First-principles data

At the MACE-MPA-0 (machine-learned potential) level, Ba2Mn2CoNiP4 in C222 shows a Hill-averaged shear modulus G$_H$ of 43.20 GPa, an aggregate Young's modulus Y (VRH) of 108.6 GPa, a max. Γ phonon freq. (computed cell) of 330.0 cm-1, a mixing energy relative to BaMnCoP$_2$ and BaMnNiP$_2$ in the I$\bar{4}$m2 structure of 5.390 meV per atom, a Poisson's ratio (Voigt–Reuss–Hill average) of 0.257 and an aggregate compressional wave velocity V$_P$ of 4.842 km s⁻¹.

According to DFT (PBEsol), AlGa$_2$YN$_4$ in Pmm2, no. 25 has a Hill-averaged shear modulus G$_H$ of 59.20 GPa, an aggregate Young's modulus Y (VRH) of 157.8 GPa and a Poisson's ratio (Voigt–Reuss–Hill average) of 0.332.

According to SevenNet-l3i5 (machine-learned potential), Ni$_9$PdMn$_2$ in P4/mmm, no. 123 has a Hill-averaged shear modulus G$_H$ of 65.96 GPa, an aggregate Young's modulus Y (VRH) of 175.4 GPa, a second-order elastic constant C$_{11}$ of 229.3 GPa, a second-order elastic constant C$_{12}$ of 151.9 GPa, a second-order elastic constant C$_{13}$ of 142.6 GPa and a second-order elastic constant C$_{33}$ of 214.2 GPa.

At the PET-OMAD-S (machine-learned potential) level, Al5AsTe2Se2 in Immm shows a Hill-averaged shear modulus G$_H$ of 26.17 GPa, an aggregate Young's modulus Y (VRH) of 68.49 GPa, a max. Γ phonon freq. (computed cell) of 269.6 cm-1, a Poisson's ratio (Voigt–Reuss–Hill average) of 0.308, an aggregate compressional wave velocity V$_P$ of 4.394 km s⁻¹ and a polycrystalline transverse sound velocity of 2.312 km s⁻¹.